Simulation summary

Crystal, System, Functional, Remark, Result
amorphous Si3N4 with 4.3 NH2 and 4.3 NH per nm², "N atom (bonded to 2 C and Zr; one of 3 alike) of intact adsorbed Zr(NMe2)4, coverage 0.86 per nm²", HSE06 ΔSCF on r²SCAN+rVV10 geometries, "not checked against measurements; one small patch, and a learned potential made the glass; the surface is metastable, as it has a lower form; partly dissociated, with a bond stretched by over 18%; a bond of the surface opens", change in N 1s binding energy from that of N bonded to 2 C and Zr in tetrakis(dimethylamino)zirconium vapour -0.64 eV
"W (110), bare", "bis(cyclopentadienyl)cobalt adsorbed, in-plane cell area 1.13 nm²", r²SCAN+rVV10, the adsorbed molecule has a nearly broken bond, "shortest adsorbate–surface Co–W distance (Co of the adsorbate, W of the surface) 2.51 Å; shortest adsorbate–surface C–W distance (C of the adsorbate, W of the surface) 2.20 Å; percentage elongation of the most stretched Co-C bond of the adsorbate 109 %; Bader net charge of the adsorbate -1.59 e"
the aqueous cleavage of the Si-N bond of Si(NH2)2-NH in the ring Si(NH2)2NH(SiH2NH)2 (a cluster model of silicon nitride) by H3PO4, "3 further explicit waters, etchant at 1 mol/L, associative path", r²SCAN-D4/SMD//B3LYP-D4, this method missed its lab check; ωB97M-V's Si-N barriers are far below those from measured etch rates, Gibbs free energy barrier at 25 °C (largest rise from the reactants or any preceding minimum) 19.7 kJ mol⁻¹; log10(k_Eyring/s⁻¹) per bond at 25 °C with 1 mol/L etchant 9.3
gas-phase dissociative electron attachment e⁻ + Rh(EtCp)(CO)2 → Rh(EtCp)(CO)⁻ + CO, -, ωB97M-V//ωB97X-D3(BJ), not checked against measurements, thermochemical onset at 0 K 0.71 eV
oxygen-deficient Al-doped rutile TiO2 (2 Ti-site Al and 1 O vacancy in 8 f.u.), "(100) film, biaxial strain ε = +1%, minimum-energy configuration among those sampled, P1", PBEsol, not checked against measurements, "frequency of the lowest optical mode at Γ in the 23-atom cell without LO-TO splitting 85 cm-1; maximum optical phonon frequency at Γ (23-atom cell, LO–TO splitting neglected) 844 cm-1"
SnO2 (P42/mnm) doped on the O site at an atomic ratio H/(H+O) of 3.12% (1.7×10²¹ cm⁻³), "neutral dopants on a regular lattice, r2SCAN cell of the dopant-free crystal, SOC off", TASK on r²SCAN geometries, not checked against measurements, calculated host bandgap before doping 2.658 eV
amorphous SiO2 with 4.1 Si-CH3 groups/nm², "reaction Hf(MeCp)2Me(OMe) → Hf(MeCp)2(OMe)* + Me* (opening one of the surface's Si-O bonds; Hf(MeCp)2Me(OMe) = methoxo(methyl)bis(methylcyclopentadienyl)hafnium), cell footprint 1.45 nm², gas pressure set to 10 Pa", transition-state theory on HSE06-D3(BJ)//r²SCAN+rVV10, r2SCAN+rVV10 missed its lab check on sticking probabilities; a lower path may exist; may include the release of crowding strain; one patch of a glass that a learned potential made; the slab may have a lower form, "log10(r_net / s⁻¹) per site at 150 °C, competing reactions neglected -19.9; log10(r_net / s⁻¹) per site at 250 °C, competing reactions neglected -16.9; log10(r_net / s⁻¹) per site at 350 °C, competing reactions neglected -14.8; log10(r_net / s⁻¹) per site at 450 °C, competing reactions neglected -13.3"
non-crystalline InGaZnO4, "Ga atom (bonded to 4 O; to 5 O without the defect; 2.45 Å from the defect) at interstitial H (charge +1; as a hydroxyl; nearest metals Ga at 2.4 Å, Zn at 2.6 Å, Ga at 2.6 Å, Ga at 3.1 Å and Zn at 3.1 Å)", LAK on r²SCAN geometries, "such values missed their lab check; a learned potential made the glass; the sign means little, as η is near 1", ⁷¹Ga NMR quadrupolar coupling parameter C_Q 16.3 MHz